wurtzite CdSe [P63mc] / revPBE+D3 / K_0: 51 GPa [measured: bulk modulus 53 GPa]
AuSbAsBr [R3m], at the lattice parameters of AuSbAsI / DFT (PBEsol) / mean nearest-neighbour distance: 2.784 Å / mean distance between the bromine site and the 13 closest atoms: 3.662 Å